{"compound": "HfZr2Ge2", "space_group": "P3m1", "method": "DFT (PBEsol)", "volume [Å³ per atom]": 22}
{"compound": "C18H16N2S4", "space_group": "P-1", "method": "rVV10", "mean electron effective mass [electron masses]": 1.01}
{"compound": "BeZn3TeS3", "space_group": "R3m", "method": "DFT (PBEsol)", "median energy of the optical transitions [eV]": 5.687}
{"compound": "Ca3Y", "space_group": "P4/mmm", "method": "HSE06 hybrid DFT", "remark": "doubtful: it includes the strain energy of another functional's geometry", "formation energy [eV per atom]": 0.1}
{"compound": "Ba3Sc2ZrO9", "space_group": "P-3m1", "method": "vdW-DF-cx", "density of states within about 0.4 eV of the Fermi level [states/eV per atom]": 0.800}
{"compound": "Co5WSi4", "space_group": "P4/mmm", "method": "DFT (PBEsol)", "net magnetic moment [μB per atom]": 0.3}
{"compound": "YSb2", "space_group": "P4/nmm", "method": "r2SCAN meta-GGA", "formation energy [eV per atom]": -0.8}
{"compound": "HfZrO4", "space_group": "P21/c", "method": "DFT (PBEsol)", "energy relative to the I41/amd structure [meV/atom]": 7.76}
{"compound": "pyrite-type GeN2", "system": "-2% uniaxial strain along [111]", "method": "PET-MAD-S 1.6 (machine-learned potential)", "energy relative to the unstrained cell [meV/atom]": 5.722, "uniaxial stress, positive in tension [GPa]": -10.67}
{"compound": "LiHfCoGe", "space_group": "F-43m", "method": "HSE06 hybrid DFT", "formation energy [eV per atom]": -0.4}
{"compound": "CaCu2Sn2", "space_group": "C2/m", "method": "r2SCAN meta-GGA", "formation energy [eV per atom]": -0.3}
{"compound": "TaPt6Sn", "space_group": "P4/mmm", "system": "-1.5% biaxial strain in the (001) plane", "method": "OFR2", "density of states within about 0.2 eV of the Fermi level [states/eV per atom]": 0.548, "energy relative to the unstrained cell [meV/atom]": 8.161, "mean in-plane stress, positive in tension [GPa]": -5.397}
{"compound": "Ni3Cu3Sn2", "space_group": "Pmmm", "method": "HSE06 hybrid DFT", "density of states within about 0.2 eV of the Fermi level [states/eV per atom]": 0.373}
{"compound": "HfTa2AlC3", "space_group": "R3m", "method": "BEEF-vdW", "remark": "doubtful: it includes the strain energy of another functional's geometry", "formation energy [eV per atom]": -0.5}
{"compound": "SrIrIn", "space_group": "Pnma", "method": "DFT (PBEsol)", "lowest optical phonon at the zone centre (negative if imaginary) [cm⁻¹]": 53.74}
{"compound": "Cu2ZnGeSTe3", "space_group": "Amm2", "method": "DFT (PBEsol)", "formation energy [eV per atom]": -0.2}